DFT results

## GeIn2S2Te2 (space group Imm2, #44)
PET-OMat-S (machine-learned potential) results
lowest optical phonon at the zone centre (negative if imaginary): -134.1 cm⁻¹

## LaScB6C6 (space group R3m)
MACE-MPA-0 (machine-learned potential) results
energy of formation: -0.10 eV/atom